Computed values

gas-phase reaction WBr4Cl + HCl → WBr3Cl2 + HBr by ωB97X-D3(BJ) => d(W-Br) for the reacting bond of reactant 1 2.38 Å, W–Br Mayer bond order in the first reactant (reacting bond) 1.21, Hirshfeld stockholder charge of the first reactant's tungsten atom 0.41 e, reacting H-Cl bond distance in reactant 2 1.28 Å, Mayer bond order (MBO) of the reactive H–Cl bond in the second reactant 0.99